Simulation summary

Formula, Space group, Case, Method, Remark, Result
B2 NiAl, Pm-3m, "(110) surface, 14.2 Å film", PW91, doubtful: it includes the strain energy of another functional's geometry, surface energy per unit area 1.48 J/m²
rhombohedral InGaS2, R3m, "ultrathin sheet, number of layers: 4", DFT-LDA, doubtful, E_vac − E_CBM 5.46 eV
beta-MoB2(11-20) surface, R-3m, t_film = 9.0 Å, DFT (PBEsol), -, surface energy per unit area 3.39 J/m²
hexagonal BN, P-6m2, "ultrathin sheet, 1L", DFT-LDA, -, cleaving energy 0.34 J/m²
hexagonal Na3Cl2Br, P-6m2, "neutral copper interstitial (Cu_i), 24-site supercell, all Δμ = 0 relative to the elemental phases", DFT-LDA, doubtful: it includes the strain energy of another functional's geometry, formation energy E_f 3.12 eV
NbV2Si6, C222, "(001) surface, 12.8 Å film", DFT (PBEsol), -, average distance from each atom to its closest neighbor 2.482 Å; distance between the top and bottom atomic planes of the slab 10.87 Å; minimum distance between any two atoms 2.424 Å
Nb2Cr2CN, P21/m, "(010) surface, 4.6 Å film", r²SCAN+rVV10, doubtful, density of states N(E) averaged over approximately EF ± 0.2 eV 0.498 states/eV per atom; spin polarisation of the electronic states near the Fermi level 40.50 %; maximum local spin moment 2.449 Bohr magnetons
BaSi, Cmcm, -, DFT (PBEsol), -, density of states N(E) averaged over approximately EF ± 0.2 eV 0.336 states/eV per atom
GaP, -, "(110) thin film, about 12 Å thick, with antimony in place of the outermost phosphorus", HSE06@PBE, -, calculated bandgap 0.80 eV
orthorhombic Co3NiSi8, Pmmm, "neutral vacant silicon site (Va_Si) (next to 4 Co), 24-site supercell, all Δμ = 0 relative to the elemental phases", PET-OMat-S (machine-learned potential), -, formation energy E_f 2.03 eV
rhombohedral Mo4Se7S, R3m, "ultrathin sheet, 1L", MACE-MPA-0+D3(BJ) (machine-learned potential), -, cleaving energy 0.50 J/m²
orthorhombic ScGaO3(001) surface, Pnma, t_film = 5.0 Å, DFT-LDA, -, E_vac − E_VBM 6.90 eV
rhombohedral ScAlIn2O6, R3, "substitutional zinc on the aluminum site (Zn_Al), 1 out of 4", DFT (PBEsol), -, total spin magnetic moment of the cell 1 Bohr magnetons; maximum local spin moment 0.113 Bohr magnetons
orthorhombic YAlSc8N10, Cmmm, -, PET-OMat-S (machine-learned potential), -, E_f -1.80 eV/atom
tetragonal InGa4AsP4, I-4, -, GFN1-xTB (tight binding), -, volume per atom 23.1 A^3/atom
rhombohedral GaAl4P2Sb3(11-20) surface, R3m, t_film = 8.3 Å, SevenNet-l3i5 (machine-learned potential), -, surface energy per unit area 0.49 J/m²